Simulation summary

LAK on r2SCAN geometries gives an O atom (bonded to 1 In, 1 Ga and 1 Zn at 1.79 to 2.07 Å) in amorphous InGaZnO4 generated with a cooling rate of 270 K/ps (defect-free, quenched sample 4) (remark: such values missed their lab check; a learned potential made the glass) a ¹⁷O QCC (C_Q) of 5.54 MHz.